DFT results

Q: What does band alignment (HSE06, as a correction to r2SCAN+rVV10) give for the (001) surface of GaCl3 [Cmce] (remark: about 0.4 eV less on a face of like energy)?
A: The limiting barrier from GaAs by HSE06 is 0.42 eV and the barrier for electrons from GaAs by HSE06 at the most stable face is 0.42 eV.

Q: What does band alignment (HSE06, as a correction to r2SCAN+rVV10) give for the (11-20) surface of Ca3MoO6 [R-3] (remark: from the mean of two faces 0.7 eV apart; about 0.6 eV less on a face of like energy)?
A: The limiting barrier from GaAs by HSE06 is 0.89 eV and the barrier for holes from GaAs by HSE06 at the most stable face is 0.89 eV.